DFT results

[r2SCAN] PdNi2AuIn6 [Pm, monoclinic]: density of states within about 0.2 eV of the Fermi level = 0.242 states/eV per atom
[PBEsol] VRh [Pmma, orthorhombic]: density of states within about 0.2 eV of the Fermi level = 1.410 states/eV per atom, mean Fermi velocity = 2.800 10⁵ m/s
[r2SCAN] Nb4GaC2 [R-3m, rhombohedral], +2% [11-20] uniaxial strain: density of states within about 0.2 eV of the Fermi level = 0.399 states/eV per atom, energy relative to the unstrained cell = 4.751 meV/atom, uniaxial stress, positive in tension = 5.276 GPa
[PBEsol] PrAuO3 [R-3c], on the lattice of PrCuO3: density of states within about 0.2 eV of the Fermi level = 1.276 states/eV per atom, spin polarisation near the Fermi level = 87.76 %, largest spin moment on one atom = 1.788 μB
[PBEsol] La2Mn3ZnSi4 [P-4m2, tetragonal]: density of states within about 0.2 eV of the Fermi level = 0.684 states/eV per atom, spin polarisation near the Fermi level = -26.71 %, largest spin moment on one atom = 2.874 μB
[r2SCAN+SOC] Ti2InTe4 [P2/m] (remark: doubtful): density of states within about 0.2 eV of the Fermi level = 0.677 states/eV per atom
[r2SCAN] Cd2PtSn [Cmc21, orthorhombic]: density of states within about 0.2 eV of the Fermi level = 0.332 states/eV per atom
[HISS] SrPd2Pb2 [P4/nmm, tetragonal], at the lattice parameters of SrPd2Sn2: density of states within about 0.2 eV of the Fermi level = 0.413 states/eV per atom